Calculated properties

Compound & Space group & System & Method & Workfunction [eV] \\
\hline
Nb2AlC MAX phase & P63/mmc & (10-10) surface, 10.7 Å film & PBEsol & 4.08 \\